DFT results

Task: estimate the r2SCAN result for CaY2Cu6 in P6/mmm.
Answer: worst-axis ρ0λ 13.6 ×10⁻¹⁶ Ω m²

Q: What does r2SCAN give for Y2Rh5Zn2Ga in P4/mbm?
A: The worst-axis ρ0λ is 23.0 ×10⁻¹⁶ Ω m².